Calculated properties

GaAlNb2 (Fdd2, No. 43) / DFT-r2SCAN / density: 7.048 g/cm³ / mean distance to the nearest neighbour: 2.536 Å
AcKCl4 (Fd-3m, No. 227) / DFT-r2SCAN / mean electron mass: 1.11 m_e
Np (P4/nmm, No. 129) / SevenNet-l3i5 (machine-learned potential) (remark: without LO-TO splitting) / top optical phonon: 134 cm-1
IrRh3 (P6_3/mmc, No. 194) / DFT-PBEsol / volume: 13.7 Å³/atom
BaSbAs (P2_1/m, No. 11), -0.5% uniaxial deformation along [001] / DFT-PBEsol (remark: doubtful) / density of states within about 0.2 eV of the Fermi level: 0.321 states/eV per atom
N (P6_3/mmc, No. 194) / TASK (remark: doubtful) / hole mass (harmonic mean over directions): 3.559 m_e
TlOsBr6 (R-3m, No. 166), +1.5% uniaxial deformation along [11-20] / DFT-r2SCAN / volume: 32.4 Å³/atom
CuMnGaS3 (P1), spins up-up-down-down / DFT-PBEsol / mean distance to the nearest neighbour: 2.276 Å
FeLuNO (P4/mmm, No. 123), ↑↑ spin arrangement / HISS / net moment: 1.00 μB/atom
Ni3CoPd2Ir2Si4 (Fmm2, No. 42), C2-type ordering / DFT-HSE06 / calculated band gap: 0.00 eV
Y4CPb2 (I4/mmm, No. 139) / DFT-PBEsol / volume: 25.8 Å³/atom
ZnMg5S4Te2 (P3m1, No. 156) / WC / volume: 25.1 Å³/atom
Ti2GeN (R-3m, No. 166) / DFT-r2SCAN / energy of formation: -1.22 eV/atom
Hg2Mg2Sr (I4/mmm, No. 139), +2.4% isotropic strain within the (100) plane / HISS / volume: 26.8 Å³/atom
Ga2PdF5 (P4/mmm, No. 123) / OFR2 (remark: doubtful: it includes the strain energy of another functional's geometry) / energy of formation: -1.30 eV/atom
Pb7S3Se3Te (R3m, No. 160) / vdW-DF (remark: doubtful) / mean electron mass: 0.17 m_e